DFT results

Q: What does PET-OMat-S (machine-learned potential) give for W3Mo [P2/m] (+1.5% shear strain between [001] and [010])?
A: The strain energy per atom is 1.477 meV atom⁻¹ and the shear stress component is 1.968 GPa.